{"compound": "three-coordinated Si defect (2 × Si, 1 × O neighbors) near the interface of Si(001) with HfSiO₄", "system": "0.7 Å into the Si from interface 1, the upper (001) face of Si against HfSiO4, total charge 0, reaction: Si• + HF → Si-F + H", "method": "r2SCAN", "remark": "one path at one site in one model; the released atom ends up bonded, not free; only H's modes are counted, with one too many at the saddle; not checked against measurements", "change in forward barrier height due to zero-point energy, for hydrogen [eV]": -0.133, "zero-point vibrational energy (ZPVE) correction to the forward barrier height, deuterium case [eV]": -0.094, "ZPVE correction to the reverse reaction barrier with H [eV]": -0.043, "zero-point energy correction to the reverse barrier for deuterium [eV]": -0.030, "ZPE correction to the reaction energy (H) [eV]": -0.090, "reaction-energy shift from zero-point motion for ²H [eV]": -0.064}
{"compound": "regular near-interfacial C-C bond in SiO₂-on-4H-SiC model 4 (polar basal planes)", "system": "1.1 Å into the 4H-SiC from interface 1, the Si face, (0001), of 4H-SiC against SiO2, total charge +1, reaction: among the atoms of C-H-C, a step that breaks C-H and forms C-C and O-H", "method": "r2SCAN", "remark": "one path at one site in one model; a more direct path may be much lower; the products have a lower arrangement; only H's modes are counted; not checked against measurements", "change in forward barrier height due to zero-point energy, for hydrogen [eV]": -0.111, "zero-point vibrational energy (ZPVE) correction to the forward barrier height, deuterium case [eV]": -0.078, "ZPVE correction to the reverse reaction barrier with H [eV]": -0.144, "zero-point energy correction to the reverse barrier for deuterium [eV]": -0.102, "ZPE correction to the reaction energy (H) [eV]": 0.033, "reaction-energy shift from zero-point motion for ²H [eV]": 0.024}
{"compound": "a Ge dangling bond (backed by three Ge) near the interface of HfO2 on Ge(001)", "system": "0.6 Å into the Ge from interface 1, the upper (001) face of Ge against HfO2, total charge 0, reaction: Ge-H → bare Ge + H in a nearby bond", "method": "r2SCAN", "remark": "one path at one site in one model; a route with other bond changes is lower; only H's modes are counted; not checked against measurements", "change in forward barrier height due to zero-point energy, for hydrogen [eV]": -0.077, "zero-point vibrational energy (ZPVE) correction to the forward barrier height, deuterium case [eV]": -0.054, "ZPVE correction to the reverse reaction barrier with H [eV]": -0.055, "zero-point energy correction to the reverse barrier for deuterium [eV]": -0.039, "ZPE correction to the reaction energy (H) [eV]": -0.022, "reaction-energy shift from zero-point motion for ²H [eV]": -0.016}
{"compound": "Si₂Ge≡Si• centre near the HfO₂/SiO₂/Si₀.₅Ge₀.₅(001) interface, Si₀.₅Ge₀.₅ pseudomorphically strained to Si", "system": "0.5 Å into the Si0.5Ge0.5 from interface 1, the upper (001) face of Si0.5Ge0.5 against SiO2, total charge 0, reaction: Si-H → bare Si + H in a nearby bond", "method": "r2SCAN", "remark": "one path at one site in one model; the products have a lower arrangement; only H's modes are counted; the same calculation in HSE06 missed its lab check", "change in forward barrier height due to zero-point energy, for hydrogen [eV]": -0.060, "zero-point vibrational energy (ZPVE) correction to the forward barrier height, deuterium case [eV]": -0.042, "ZPVE correction to the reverse reaction barrier with H [eV]": -0.071, "zero-point energy correction to the reverse barrier for deuterium [eV]": -0.050, "ZPE correction to the reaction energy (H) [eV]": 0.011, "reaction-energy shift from zero-point motion for ²H [eV]": 0.008}